Task: estimate the transition-state theory on r2SCAN+rVV10 result for the reaction MoO2Cl2 → MoO2Cl* + Cl* at a full inhibitor layer of butanethiol (bound by BuSH → C4H9S* + ½ H2; 5.0 per nm²), less one molecule per cell, on Mo(110), with half a layer of O in threefold hollows (2×1) (1.82 nm² cell, gas at 10 Pa) (remark: not checked against measurements; from a constrained structure, not a true saddle; the reference layer relaxed to a lower form; the top may be a constrained point on the way into the layer; with estimated vibrations).
Answer: log₁₀ of the Arrhenius prefactor for the surface reaction starting from the adsorbed state, in s⁻¹, at 400 °C 12.2 and log10[k(400 °C)/s⁻¹] for the adsorbed precursor state reacting 8.9

Task: estimate the transition-state theory on optB88-vdW//r2SCAN+rVV10 result for the reaction Mn(iPr-amd)2 → Mn(iPr-amd)* + iPr-amd* (Mn(iPr-amd)2 = bis(N,N'-diisopropylacetamidinato)manganese) at a full inhibitor layer of aniline (bound by aniline → C6H6N* + ½ H2; 4.5 per nm²), less one molecule per cell, on bare TiN(100) (1.78 nm² cell, gas at 10 Pa) (remark: not checked against measurements; a surface atom is drawn up, over an unknown barrier; from a constrained structure, not a true saddle; the final products' energy is unknown; the top may be a constrained point on the way into the layer; with estimated vibrations).
Answer: base-10 logarithm of the per-site net rate in s⁻¹ at 150 °C, assuming no competing reactions -48.4, base-10 logarithm of the per-site net rate in s⁻¹ at 250 °C, assuming no competing reactions -40.1 and base-10 logarithm of the per-site net rate in s⁻¹ at 350 °C, assuming no competing reactions -34.4